DFT results

At the a mean-field microkinetic model on optB88-vdW//rev-vdW-DF2 (worse than guessing on published processes) level, the Mo((CH$_{3}$)$_{3}$CN)2(N(CH$_{3}$)$_{2}$)2/purge/HCOOH/purge sequence for thermal ALD of Mo on Mo(110) (doses: 10 Pa for 2 s then 100 Pa for 10 s, with 5 s purges) (remark: this model missed its lab check; the model has no sink for the precursor's carbon, so any that stays limits growth; saturation is unsure, as dense layers rebuild the surface; no growth of Mo, with solid MoO2 favoured; that may be false, as this functional puts deposition too far uphill) shows a net Mo growth per cycle (100 °C) of 0.00 atoms/nm², a net Mo growth per cycle (300 °C) of 0.00 atoms/nm² and a net Mo growth per cycle (400 °C) of 0.00 atoms/nm².

According to a mean-field microkinetic model on r2SCAN+rVV10//rev-vdW-DF2 (worse than guessing on published processes), the thermal ALD sequence of [Mo((CH$_{3}$)$_{3}$CN)2(N(CH$_{3}$)$_{2}$)2] and then SiH$_{3}$N(CH$_{3}$)$_{2}$ for MoSi$_{2}$ growth on (112)-oriented tetragonal MoSi$_{2}$ terminated by silicon (doses: 10 Pa for 2 s then 100 Pa for 10 s, with 5 s purges) (remark: this model missed its lab check; growth from the precursor alone may be false; the model has no sink for the precursor's carbon, so any that stays limits growth; saturation is unsure, as dense layers rebuild the surface; unlimited, CVD-like growth from an endless supply of gas, off the film's composition, with solid Si3N4 favoured) has a net Mo growth per cycle (400 °C) of 44 atoms/nm² and a net Si growth per cycle (400 °C) of 0.87 atoms/nm².

According to a mean-field microkinetic model on rev-vdW-DF2 (worse than guessing on published processes), thermal ALD of Mo3Si on Si-terminated Mo3Si(110) from MoOCl4, then SiCl4, then H2 (doses: 10 Pa for 2 s then 100 Pa for 10 s then 100 Pa for 10 s, with 5 s purges) (remark: this model missed its lab check; saturation is unsure, as dense layers rebuild the surface; no growth of Mo3Si, with solid SiO2 favoured; that may be false, as this functional puts deposition too far uphill) has a net Mo growth per cycle (100 °C) of 0.00 atoms/nm² and a net Si growth per cycle (100 °C) of 0.00 atoms/nm².